RbCON4H(010) surface (space group No. 2), outermost layer Rb, subsurface O by DFT-r2SCAN -> outer atoms move out from slab middle (Rb) -0.23 Å
Al2Gd(100) surface (space group No. 227), outermost layer a half-occupied layer of Gd, subsurface 2 Al by DFT-r2SCAN -> outer atoms move out from slab middle (Gd) -0.11 Å
Co2YSi(100) surface (space group No. 63), outermost layer Co2YSi, subsurface Co2YSi by DFT-r2SCAN -> outer atoms move out from slab middle (Y) -0.07 Å, outer atoms move out from slab middle (Si) 0.04 Å
K2PO3F(100) surface (space group No. 62), outermost layer K, subsurface F by DFT-r2SCAN -> outer atoms move out from slab middle (K) -0.17 Å